Crystal; Case; Theory; Remark; Result
elementary step Si3H8* → SiH3SiH2SiH2* + H* on CoSi2(111) (Si termination) with PF3 pre-adsorbed at 1.8 per nm²; in-plane cell area 1.12 nm²; harmonic transition-state theory on r2SCAN+rVV10//rev-vdW-DF2; the same calculation in rev-vdW-DF2 missed its lab check on clean surfaces' barriers; "log₁₀ of the forward rate constant kf (s⁻¹) at 200 °C 8.3; log₁₀ of the forward rate constant kf (s⁻¹) at 300 °C 8.9; log₁₀ of the forward rate constant kf (s⁻¹) at 400 °C 9.4; log10 kb (s⁻¹ per site, unit coverages) at 300 °C -1.0; log10 of the reactive sticking probability at 300 °C, assuming no blocking by the layer -2.8"
MoOBr2* → MoBr2* + O* on the Mo/Si-terminated (110) surface of tetragonal MoSi2; -; harmonic transition-state theory on rev-vdW-DF2; this method missed its lab check on barriers; "log₁₀ of the forward rate constant kf (s⁻¹) at 200 °C 3.4; log₁₀ of the forward rate constant kf (s⁻¹) at 300 °C 5.1; log₁₀ of the forward rate constant kf (s⁻¹) at 400 °C 6.4; log10 kb (s⁻¹ per site, unit coverages) at 300 °C 7.5"
CH3C(O)2CHC(CH3)O* fragmentation step giving CH3C(CH)O* + CH3C(O)O* on an Pt(111) slab; -; harmonic transition-state theory on rev-vdW-DF2; this method missed its lab check on barriers; "log₁₀ of the forward rate constant kf (s⁻¹) at 200 °C 11.7; log₁₀ of the forward rate constant kf (s⁻¹) at 300 °C 12.0; log₁₀ of the forward rate constant kf (s⁻¹) at 400 °C 12.1; log10 kb (s⁻¹ per site, unit coverages) at 300 °C -2.9"
the reaction Si3H8* + F* → SiH3SiH2SiH2* + HF* on Si-terminated NbSi2(10-12) precovered with 16.3 F per nm²; 1.53 nm² cell; harmonic transition-state theory on rev-vdW-DF2; "this method missed its lab check on clean surfaces' barriers; the surface itself rearranges; the layer rearranges into a lower form than its reference; it may split as it lands; the layer rearranges into a higher form than its reference, and a lower one may exist; the layer has a lower arrangement that the search missed; may include a further rebuilding of the surface"; "log10(kf/s⁻¹) at 200 °C, per site at unit coverages -8.3; log10(kf/s⁻¹) at 300 °C, per site at unit coverages -4.7; log10(kf/s⁻¹) at 400 °C, per site at unit coverages -2.2"